Calculated properties

HSE06 with r²SCAN's spin-orbit shift run on monolayer HfSSe stacked on monolayer MoTe2 finished: calculated lower sheet's gap = 1.367 eV, calculated upper sheet's gap = 1.411 eV